## C at the coincidence interface of Cu(111) with C-terminated 3C-SiC(-1-1-1), one solute atom per 0.72 nm², matched at 13:9 surface cells, rotated by 13.9°, SiC strained by -1.4% and -1.4%
RPBE results
remark: the same calculation in r2SCAN missed its lab check; an idealized interface, with no sites tried inside the SiC
ΔW$_{sep}$ per solute atom (Rice-Wang), solute on the Cu fracture surface, negative for embrittlement: -0.05 eV

## Mg substituting for Cu at the Σ5 (310)[001] symmetric tilt grain boundary in θ-CuAl2, one solute atom per 0.91 nm²
r²SCAN results
remark: not checked against measurements
Rice-Wang embrittlement energy per solute atom, signed negative for embrittlers and positive for cohesion enhancers, solute at its lowest-energy site on either fracture surface: -1.62 eV
change in work of separation per area, solute in the most favourable surface site on either side of the fracture: -0.28 J m⁻²
solute segregation energy to the free surface of CuAl$_2$, substitutional bulk reference, most favourable site on either fracture surface (negative favours segregation): -1.89 eV

## Zn-doped Rh Σ5 (310)[001] symmetric tilt grain boundary (fcc), one solute per 0.91 nm² of boundary area
RPBE results
remark: only its sign in r2SCAN was checked against measurements
Rice-Wang embrittlement energy per solute atom, signed negative for embrittlers and positive for cohesion enhancers, solute at its lowest-energy site on either fracture surface: -0.75 eV

## interstitial H at the coincidence interface of B20 CoSi(001) with Ti(0001), one impurity atom per 1.15 nm², near-coincidence match of 6:15 surface cells, in-plane rotation 0°, misfit accommodated by straining the titanium 3.4% and -0.5%
r²SCAN results
remark: this method missed its lab check; an idealized interface, with no sites tried inside the Ti; the partner has distorted; the host has moments that may be an artifact; the interface was relaxed in a higher electronic state; the conductor would break within itself first
Rice-Wang change in work of separation per solute atom, solute on the CoSi fracture surface (negative if embrittling): 0.38 eV
ΔW$_{sep}$ (solute on the CoSi fracture surface): 0.05 J m⁻²